Computed values

r2SCAN+U gives NpBaK2F8 [No. 119] a dNN(Np–F) of 2.29 Å, a dNN(Ba–F) of 2.66 Å and a dNN(K–F) of 2.69 Å. r2SCAN meta-GGA predicts that Hf4S [No. 13] has a Bader partial charge averaged over Hf sites of 0.43 e and a Bader partial charge averaged over S sites of -1.72 e. HSE06 hybrid DFT predicts that Cs2PdSe2O6 [No. 12] has a calculated lowest direct bandgap of 3.39 eV and a calculated SOC-corrected band gap of 3.38 eV. HSE06 hybrid DFT predicts that MgTi23O40 [Cm] has a size of the largest magnetic moment inside any titanium atomic sphere of 0.68 μB.